Simulation summary

Compound, System, Functional, Remark, Result
RuO3(OH) adsorbed on Al/Ru-terminated RuAl(110), -, r²SCAN+rVV10//rev-vdW-DF2, the same calculation in rev-vdW-DF2 missed its lab check; the slab's lower magnetic state isn't used, "formation energy (against Ru(s), H2O(g) and H2(g)) 0.11 eV"
In vacancy close to the interface between HfO₂ and the In-terminated InAs(001) surface, "3.5 Å into the InAs from interface 2, the lower cation-terminated (001) face of InAs against HfO2, at a site bonded to 4 As, Fermi level at the VBM of InAs, against tetragonal In", HISS, one site in one model; the defect moves or rebonds away from this site; a hybrid's energy for a metal is a doubtful reference; not checked against measurements, formation energy (charge +1) 2.20 eV
CHOH* on Ir(111) at an EtCp precoverage of 1.2 nm⁻², lateral cell area: 1.61 nm², optB88-vdW//rev-vdW-DF2, the same calculation in rev-vdW-DF2 missed its lab check on clean surfaces, "formation energy (against CH4(g), H2O(g) and H2(g)) 1.02 eV"
CH2OH adsorbed on Mo(110) precovered with 5.3 Cl per nm², 1.12 nm² cell, rev-vdW-DF2, "this method missed its lab check on clean surfaces; the layer rearranges into a higher form than its reference, and a lower one may exist", "formation energy (against CH4(g), H2O(g) and H2(g)) 1.10 eV; change in adsorption energy from the clean surface (positive if weaker) 0.62 eV"
interstitial molecular O₂ in amorphous indium zinc oxide (In:Zn = 2:1), "at a site beside a void where it rests at charge 0 as a triplet O2 molecule, with O bonded to Zn at 2.45 Å, and O bonded to In at 2.59 Å, Fermi level at the conduction band minimum, against O2 gas", HSE06 (relaxed in HSE06), "a learned potential made the glass; not checked against measurements, and a related check on crystals missed; without dispersion; one site in one model; includes a lasting rearrangement of the glass", formation energy (charge -1) 1.09 eV
CH₃CCHNCH₃ adsorbed on the Al/Cu-terminated (101) surface of θ-CuAl₂, -, r²SCAN+rVV10//rev-vdW-DF2, the same calculation in rev-vdW-DF2 missed its lab check; the surface itself rearranges, "formation energy (against CH4(g), NH3(g) and H2(g)) 3.89 eV"
atomic O on Si-terminated Mo₃Si(110) with 17.7 Si per nm² preadsorbed, lateral cell area: 1.35 nm², RPBE//rev-vdW-DF2, the same calculation in rev-vdW-DF2 missed its lab check on clean surfaces; the search may have missed a lower arrangement of the layer, formation energy (against H2O(g) and H2(g)) -1.12 eV; change in adsorption energy from the clean surface (positive if weaker) -0.87 eV
SiH2CH3 adsorbed on Si-terminated TaSi2(10-12) precovered with 3.9 N(CH3)2 per nm², 1.53 nm² cell, optB88-vdW//rev-vdW-DF2, the same calculation in rev-vdW-DF2 missed its lab check on clean surfaces; the surface itself rearranges, "formation energy (against CH4(g), SiH4(g) and H2(g)) -0.41 eV; change in adsorption energy from the clean surface (positive if weaker) 0.21 eV"
interstitial O near the interface of orthorhombic HfO2(100) on amorphous SiO2, "1.2 Å into the amorphous SiO2 from interface 1, bonded to 2 O at charge +2, bonded to 1 Hf + 1 Si at charge -2, Fermi level at the VBM of orthorhombic HfO2, against O2 molecules", HSE06, one site in one model; includes a wider rearrangement of the stack; the defect moves or rebonds away from this site; its depth differs with its charge; not checked against measurements, formation energy (charge +2) -1.61 eV; formation energy (charge +1) -0.84 eV
COOH adsorbed on the MeCp-precovered Rh(111) surface (1.9 MeCp/nm²), lateral cell area: 1.57 nm², r²SCAN+rVV10//rev-vdW-DF2, the same calculation in rev-vdW-DF2 missed its lab check on clean surfaces; the slab's lower magnetic state isn't used, "formation energy (against H2O(g), CH4(g) and H2(g)) 1.11 eV"
"O interstitial (O_i) near the interface, o-Hf₀.₅Zr₀.₅O₂(100) on a-Al₂O₃", "4.7 Å into the orthorhombic Hf0.5Zr0.5O2 from interface 2, bonded to 1 Hf + 2 Zr at charge 0, bonded to 2 Hf + 2 Zr at charge -2, Fermi level at the VBM of orthorhombic Hf0.5Zr0.5O2, against O2 molecules", HSE06, one site in one model; the defect moves or rebonds away from this site; not checked against measurements, formation energy (charge 0) 1.64 eV
N substituting for O near the a-SiO₂/a-InGaZnO₄ interface, "1.3 Å into the amorphous InGaZnO4 from interface 1, at a site bonded to 1 Ga + 2 In, Fermi level at the VBM of amorphous InGaZnO4, against N2 molecules and O2 molecules", HSE06, one site in one model; includes a wider rearrangement of the stack; a lower state of another sort isn't counted; not converged with the cell's size; an unsure charge correction; not checked against measurements, formation energy (charge +5) -5.16 eV
Hf(N(CH3)2)3Cp adsorbed on Hf/N-terminated HfN(100), -, RPBE//rev-vdW-DF2, "the same calculation in rev-vdW-DF2 missed its lab check; some starts fell apart, so it may be short-lived", "formation energy (against Hf(N(CH3)2)3Cp(g)) 0.85 eV; formation energy (against Hf(s), CH4(g), NH3(g) and H2(g)) 12.25 eV"
O vacancy defect near the interface of an amorphous SiO₂ film with a β-Ga₂O₃(2̄01) substrate, "4.2 Å into the amorphous SiO2 from interface 2, at a site bonded to 2 Si, Fermi level at the VBM of β-Ga2O3, against O2 molecules", HISS, one site in one model; not checked against measurements, formation energy (charge +2) -1.47 eV; formation energy (charge +1) 2.26 eV; formation energy (charge 0) 6.53 eV
Cu(hfac) adsorbed on Al/Cu-terminated η2-CuAl(001) (axes b < c < a), hfac: hexafluoroacetylacetonate, r²SCAN+rVV10//rev-vdW-DF2, the same calculation in rev-vdW-DF2 missed its lab check, "formation energy (against Cu(s), H2O(g), CH4(g), HF(g) and H2(g)) 7.76 eV"
fluorine interstitial in low-density a-InGaZnO₄ with a density of 5.53 g cm⁻³, "at a site where it sits at charge -1 as a fluoride ion, F bonded to Ga at 2.03 Å, Zn at 2.27 Å and In at 2.58 Å, EF at the CBM, referenced to ½F₂", HSE06, a learned potential made the glass; not checked against measurements; one site in one model; includes a lasting rearrangement of the glass, formation energy (charge -1) -2.99 eV
SiHI2 adsorbed on Si-terminated IrSi(011) (axes b < a < c) precovered with 19.1 Ir per nm², 1.57 nm² cell, optB88-vdW//rev-vdW-DF2, the same calculation in rev-vdW-DF2 missed its lab check on clean surfaces; the surface itself rearranges; an adsorbed state may be short-lived, "formation energy (against HI(g), SiH4(g) and H2(g)) -4.12 eV"
SiH₂I on the Si-terminated tetragonal MoSi₂(112) surface at an initial Cl coverage of 8.1 atoms/nm², lateral cell area: 1.24 nm², optB88-vdW//rev-vdW-DF2, the same calculation in rev-vdW-DF2 missed its lab check on clean surfaces; the surface itself rearranges; the layer rearranges into a lower form than its reference; the layer has a lower arrangement that the search missed; may include a further rebuilding of the surface, "formation energy (against SiH4(g), HI(g) and H2(g)) -0.39 eV; change in adsorption energy from the clean surface (positive if weaker) 1.39 eV"
V_N near the Al₂O₃/Al₀.₂₅Ga₀.₇₅N(0001) interface, "6.1 Å into the Al0.25Ga0.75N from interface 2, the N face, (000-1), of Al0.25Ga0.75N against Al2O3, at a site bonded to 4 Ga, Fermi level at the VBM of Al0.25Ga0.75N, against N2 molecules", r2SCAN, one site in one model; not converged with the cell's size; not checked against measurements, formation energy (charge +3) 0.72 eV
an Al vacancy near the interface of pseudomorphic Al0.25Ga0.75N on GaN(0001), "1.6 Å into the Al0.25Ga0.75N from interface 1, the Ga face, (0001), of GaN against Al0.25Ga0.75N, at a site bonded to 4 N, Fermi level at the VBM of GaN, against fcc Al", HISS, one site in one model; a hybrid's energy for a metal is a doubtful reference; not checked against measurements, formation energy (charge 0) 10.06 eV; formation energy (charge -1) 11.77 eV; formation energy (charge -2) 14.00 eV; formation energy (charge -3) 16.60 eV
a-InGaZnO (In:Ga:Zn = 1:1:2) with one O atom replaced by Cl, "former O site (originally Zn/Zn/In/Zn neighbors at 1.93/2.01/2.08/2.11 Å), EF at CB edge, vs. 1/2 Cl₂ and 1/2 O₂", r2SCAN, a learned potential made the glass; not checked against measurements; one site in one model; includes a lasting rearrangement of the glass, formation energy (charge +1) 0.78 eV
H_O (one H on an O site) in amorphous In-Ga-Sn oxide with In:Ga:Sn = 4:1:1, "mean over sites, Fermi level at the conduction band minimum, against ½O₂ and ½H₂", r2SCAN, a learned potential made the glass; not checked against measurements, formation energy (charge +1) 2.85 eV
interstitial H near the interface of orthorhombic Hf0.5Zr0.5O2(100) on amorphous SiO2, "6.4 Å into the amorphous SiO2 from interface 1, bonded to 1 O at charge +1, bonded to 1 Si at charge -1, Fermi level at the VBM of orthorhombic Hf0.5Zr0.5O2, against H2 molecules", HISS, one site in one model; its depth differs with its charge; not checked against measurements, formation energy (charge -1) 6.95 eV
Ga substituting for Hf near the a-HfO₂/a-InGa₃Zn₂O₈ interface, "1.9 Å into the amorphous HfO2 from interface 1, at a site bonded to 6 O, Fermi level at the VBM of amorphous InGa3Zn2O8, against α-Ga and hcp Hf", r2SCAN, one site in one model; not checked against measurements, formation energy (charge 0) 6.88 eV; formation energy (charge -1) 7.69 eV